Computed values

interstitial F in amorphous In-Ga-Zn oxide (In:Ga:Zn = 1:1:2) (at a site where it rests at charge -1 as a fluoride ion, with F bonded to Zn at 2.27 Å, In at 2.29 Å, In at 2.31 Å, Fermi level at the conduction band minimum, against ½F2) was studied in hybrid DFT (HSE06) (remark: a learned potential made the glass; not checked against measurements; one site in one model), where its defect formation energy E^f[X^q] for q = -1 equals -3.16 eV.